{"formula": "In0.3125Ga0.6875P/In0.3125Al0.6875P on Al0.75Ga0.25As(001)", "xc": "HSE06+SOC", "Ec(In0.3125Al0.6875P) - Ec(In0.3125Ga0.6875P) [eV]": -0.234, "Ev(In0.3125Ga0.6875P) - Ev(In0.3125Al0.6875P) [eV]": 0.368, "computed bandgap of In0.3125Ga0.6875P [eV]": 1.93, "computed bandgap of In0.3125Al0.6875P [eV]": 2.07}